Simulation summary

compound; space group; system; method; remark; substitution energy [eV]
CaZnO2; Pnma; Lu substituting for Ca, 1 in 8; SevenNet-0 (machine-learned potential); -; -0.89
MoS8Ta2W; Imm2; As incorporated on the S sublattice (As_S) (site 4 of 4), 1 in 16; HSE06+D3(BJ); -; 2.22
GaIn5N6; R3; O incorporated on the N sublattice (O_N) (site 4 of 4), 1 in 12; rSCAN; doubtful: it includes the strain energy of another functional's geometry; -2.15
AlIr2Ti; I4/mmm; Ru incorporated on the Ir sublattice (Ru_Ir), 1 in 16; HSE06; -; 0.16
A15 IrV3; Pm-3n; Sn incorporated on the Ir sublattice (Sn_Ir), 1 in 8; r2SCAN+SOC; -; 2.34
Ga2LaPd5Y; P4/mmm; Si incorporated on the Ga sublattice (Si_Ga), 1 in 8; r2SCAN; -; -0.43
LaScSe4Tl2; P2/m; Sn incorporated on the Sc sublattice (Sn_Sc), 1 in 4; PET-OMAD-S (machine-learned potential); -; 3.14
C8MoNbZr6; C2/m; P incorporated on the C sublattice (P_C) (site 2 of 4), 1 in 24; HSE06; doubtful: it includes the strain energy of another functional's geometry; -0.01
C3Ge2Si3; Pm; B incorporated on the Ge sublattice (B_Ge) (site 2 of 2), 1 in 8; PBEsol; doubtful; -0.20
Ge2W; I4/mmm; Si incorporated on the Ge sublattice (Si_Ge), 1 in 18; r2SCAN; -; -0.53
Te4Ti5; I4/m; Co incorporated on the Ti sublattice (Co_Ti) (7-fold site), 1 in 15; HSE06; -; 1.98
AsGa2In3P4; I-4m2; Sn incorporated on the In sublattice (Sn_In) (next to 2 As and 2 P), 1 in 9; r2SCAN+rVV10; -; 1.49